{"compound": "CoGaMnNb", "space_group": "F4̄3m", "system": "(110)-oriented surface, 10.4 Å thick", "method": "PBEsol", "mean nearest-neighbour distance [Å]": 2.482, "vertical distance between the film's topmost and bottommost nuclei [Å]": 8.527, "minimum interatomic distance [Å]": 2.413}
{"compound": "IrPdSi₂", "space_group": "P2₁/m", "system": "(010)-oriented surface, 8.8 Å thick", "method": "PBEsol", "mean nearest-neighbour distance [Å]": 2.360, "vertical distance between the film's topmost and bottommost nuclei [Å]": 6.848, "minimum interatomic distance [Å]": 2.307}
{"compound": "BMg₃N₃", "space_group": "P4/mmm", "system": "(110)-oriented surface, 10.9 Å thick", "method": "HSE06", "mean nearest-neighbour distance [Å]": 1.742, "vertical distance between the film's topmost and bottommost nuclei [Å]": 8.845, "minimum interatomic distance [Å]": 1.337}
{"compound": "Ir2ZnGa", "space_group": "P4/mmm", "system": "(110) surface, 6.4 Å film", "method": "r²SCAN", "mean nearest-neighbour distance [Å]": 2.555, "vertical distance between the film's topmost and bottommost nuclei [Å]": 4.529, "minimum interatomic distance [Å]": 2.497}